Within PBE+D3, tetragonal KO2 (space group I4/mmm, tetragonal) is found to have a unit-cell edge length a of 3.901 Å and a length of lattice vector c of 6.679 Å. In the lab, it shows a = 5.7 Å (tI6).